Calculations on hexagonal MnPd₅ (P6̄2m) with DFT (r2SCAN) yield a formation energy from the elements of -0.23 eV atom⁻¹.
Calculations on CaInSn (P21/c) with DFT (r2SCAN) yield a formation energy from the elements of -0.50 eV atom⁻¹.
With DFT (r2SCAN), we obtain for Th(HSO4)2(SO4) (P-1) a Th 6d orbital occupancy per atom of 1.4, an occupied Th 6d band centre relative to the VBM of -5.25 eV, a Th 5f orbital occupancy per atom of 0.5, an occupied Th 5f band centre relative to the VBM of -3.19 eV, a H 1s orbital occupancy per atom of 0.4 and an occupied H 1s band centre relative to the VBM of -8.44 eV.
With r2SCAN shifted to the HSE06 gap, we obtain for monoclinic LiAgF₄ (C2/m) an absorption threshold for vertical transitions at α = 1 μm⁻¹ of 3.23 eV, a calculated E_onset − E_g of 0.32 eV, an absorption threshold for vertical transitions at α = 10 μm⁻¹ of 3.92 eV, a direct contribution to the absorption coefficient at 589 nm of 0.00 per μm and a η_max of an ideal 0.5 μm thick solar cell (direct transitions only) of 2.3 %.